DFT results

Crystal	Symmetry	System	Functional	Remark	a_iso(¹⁷O) [MHz]	Uniaxial hyperfine constant b of the oxygen-17 nucleus (A∥ = a + 2b) [MHz]	¹⁷O NQCC [MHz]	Atomic spin population (Voronoi partitioning) [electrons]
α-quartz SiO2	P3_221, #154	As_Si–B_Si, charge +1, spin 1/2, about C1 symmetry, nucleus: O with 2 Si at 1.61 to 1.63 Å, 2.63 Å from the atom with the most spin	PBEsol on HSE06 geometries	HSE06, which gave the structure, may spread the hole too far	-7.11	-9.00	-5.03	0.055